DFT results

compound  space group  case  theory  remark  result  observed
Mg₄Ti₁₅ReN₂₀  P2/m, #10  -  r2SCAN  the magnetic order is undecided  net spin moment 0.0 μ_B/atom  -
Ra3Pb2O3  P4/nmm  -  r²SCAN+rVV10  -  mean atomic volume 25 Å³ per atom  -
LiAl₂TaW₂N₆  C222₁, #20  (100) slab  r2SCAN  -  E_surf 2.7 J/m²  -
Mg₈Ni₇RuRh₈In₈  I4̄m2, #119  (100) slab, ISPIN = 1  r2SCAN  -  E_surf 1.5 J/m²  -
CsBiTeS  P2₁/c, #14  -  HSE06  -  calculated band-gap energy 1.7 eV  -
Y2Co2O7  Fd-3m  (110) surface  r2SCAN  -  E_surf 1.4 J/m²  -
Ta₅CuAu₄  Cmmm, #65  -  PBEsol  -  net spin moment 0.0 μ_B/atom  -
CsNaZr₆Co₂P₄S₄  R3̄m, #166  -  r2SCAN  -  mean atomic volume 20 Å³ per atom  -
perovskite gadolinium scandium oxide  -  -  BEEF-vdW  -  largest site-resolved magnetic moment 6.82 μ_B; volume magnetization μ_0M 0.00 T; energy by which FM order is favored over the best competing order -2 meV per magnetic atom  -
Y₂ZrO₅  Pnma, #62  -  r2SCAN  -  density 5.25 g/cm3; decomposition energy ΔE_d (compound minus competing phases) 41 meV per atom; cohesive energy of the solid 7.33 eV/atom  -
Ba₂PtO₃  Immm, #71  -  r²SCAN+rVV10  -  mean atomic volume 17 Å³ per atom  -
PbCu₂O₃  Pmmn, #59  -  HSE06  -  formation energy from the elements -0.7 eV/atom  -
CaPdC₃  P6/mmm, #191  -  r2SCAN  -  mean atomic volume 14 Å³ per atom  -
FeGe3  P-1  -  r2SCAN  -  mean atomic volume 16 Å³ per atom  -
K2CdH4  Pnma  (001) surface  r2SCAN  -  E_surf 0.2 J/m²  -
Ni₈In₃GaTaTe₈  P6₃/mmc, #194  -  r²SCAN+rVV10  -  G-modulus 40 GPa; Young's modulus 103 GPa  -
Mg₁₂TcAs₅N₁₈  Cm, #8  -  r²SCANh  -  mean atomic volume 12 Å³ per atom  -
Ba4AcAsS4  I4/m  -  r²SCAN+rVV10  -  density 4.96 g/cm3; decomposition energy ΔE_d (compound minus competing phases) 33 meV per atom; cohesive energy of the solid 5.09 eV/atom  -
CuBi  Pmma, #51  -  r²SCAN+rVV10  -  mean atomic volume 22 Å³ per atom  -
MnGa₁₄SnAs₁₆  I4̄2m, #121  -  HSE06  -  calculated band-gap energy 1.1 eV  -
AgGe23O47  Pm  -  r2SCAN  the magnetic order is undecided  largest site-resolved magnetic moment 0.50 μ_B; volume magnetization μ_0M 0.02 T; energy by which FM order is favored over the best competing order 0.0 meV per magnetic atom  -
radium carbonate  P2₁/m, #11  -  r²SCAN+rVV10  -  formation energy from the elements -2.4 eV/atom  -
Hg₈Cd₇PdO₁₆  P2₁/m, #11  ISPIN = 1  HSE06  -  density 8.71 g/cm3  -
beryllium telluride  Pnnm, #58  -  r²SCAN+rVV10  -  density 4.84 g/cm3; cohesive energy of the solid 3.58 eV/atom  BeTe (F-43m): density = 5.09 g/cm³, cohesive energy = 661 kJ/mol, or 3.43 eV per atom (heats of formation)
KS₄  C2, #5  -  r²SCAN+rVV10  -  density 2.02 g/cm3; decomposition energy ΔE_d (compound minus competing phases) 27 meV per atom; cohesive energy of the solid 3.12 eV/atom  -
Ti4GaGe3Sb3Te  P-4m2  -  r2SCAN  -  electronic DOS g(E_F) 0.477 per eV per atom  -
Sr₂Sc₂GeO₃  P4/nmm, #129  -  r2SCAN  -  G-modulus 35 GPa; Young's modulus 90 GPa  -
InGaAs₂  P4̄2c, #112  neutral indium vacancy  r2SCAN  -  ΔM_tot per vacancy 1.69 μ_B  -
actinium triiodide  P6₃/m, #176  (123̄0) slab  r²SCAN+rVV10  -  E_surf 0.2 J/m²  -
Y₁₁AuGa₂₀O₄₈  C2, #5  -  r²SCANh  -  net spin moment 0.0 μ_B/atom  -
Lu2(CN2)3  P6322  -  r2SCAN  -  net spin moment 0.0 μ_B/atom  -
Nb₃Cd  P4/nmm, #129  (001) slab  the study of adsorption in HSE06 (starting from r²SCAN's structures)  -  E_ads(O) from HSE06 -0.01 eV  -